First-principles data

ωB97M-V/SMD//B3LYP-D4 run on aqueous cleavage of the B-N bond of B(OH)2-NHBH2 (a cluster model of boron nitride) by H3PO4, associative attack at 1 molar etchant, with 3 more water molecules included explicitly (remark: this method missed its lab check) finished: gas-phase electronic component of the free-energy barrier at 25 °C = 19.5 kJ/mol, continuum solvation term of the activation Gibbs energy ΔG‡ at 25 °C = 15.2 kJ/mol, ZPE correction to the activation free energy at 25 °C = -1.3 kJ/mol, thermal contribution to the activation enthalpy (excluding zero-point energy) at 25 °C = -4.9 kJ/mol, entropic barrier −TΔS‡ at 25 °C = 62.7 kJ/mol